Calculated properties

r2SCAN+rVV10 predicts that a top Si atom (originally bonded to 3 O and 1 F) carrying 1 H (the surface has 1 F fewer) on α-cristobalite SiO2(101), θ(F) = 4.9 nm⁻² (1.63 nm² cell) has a Bader net atomic charge (NAC) of Si of 3.24 e, a displacement of the Si atom away from the surface of 0.05 angstrom, a shortest Si–surface bond length of 1.62 angstrom and a number of surface atoms still bonded to the Si atom of 3.
DFT-r2SCAN gives a Si atom occupying an O lattice site in cubic SrTiO3 (remark: the perfect host is probably unstable at 0 K) a Bader charge of the Si atom in charge state +6 of 3.24 e, a Bader charge of the Si atom in charge state +4 of 1.93 e and a Bader charge of the Si atom in charge state +2 of 0.99 e.
r2SCAN+rVV10 gives a Si interstitial in cubic InP [F-43m, cubic] (remark: the guest may have taken a host atom's site) a Bader charge of the Si atom in charge state 0 of -0.07 e.
DFT-r2SCAN gives interstitial Si in cubic BAs [F-43m] a Bader charge of the Si atom in charge state +2 of 1.17 e, a Bader charge of the Si atom in charge state 0 of 1.35 e and a Bader charge of the Si atom in charge state -1 of 2.00 e.
DFT-r2SCAN gives interstitial Si in rhombohedral YOF [R-3m] (remark: this charge state isn't settled) a Bader charge of the Si atom in charge state -3 of -0.67 e.
DFT-r2SCAN predicts that a Si atom occupying an O lattice site in tetragonal GeO2 has a Bader charge of the Si atom in charge state +4 of 2.41 e and a Bader charge of the Si atom in charge state +2 of 2.23 e.
DFT-r2SCAN predicts that a Si atom occupying a Zr lattice site in Pb2ZrTiO6 [R3m, rhombohedral] has a Bader charge of the Si atom in charge state +2 of 3.30 e and a Bader charge of the Si atom in charge state 0 of 3.29 e.
DFT-r2SCAN gives a Si atom occupying a P lattice site in cubic AlP a Bader charge of the Si atom in charge state -1 of -2.47 e.
DFT-r2SCAN predicts that Si on La's site in cubic La2O3 [Ia-3] (on the 24d site with 6 O neighbours at a mean 2.45 Å) (remark: this charge state isn't settled) has a Bader charge of the Si atom in charge state +1 of 3.27 e and a Bader charge of the Si atom in charge state -1 of 1.78 e.